{"formula": "HfTiNb2N4", "sg": "P2/m", "xc": "PBEsol", "shortest bond length from Hf to its first coordination sphere [Å]": 2.179, "maximum distance from Hf to its first-shell neighbors [Å]": 2.180}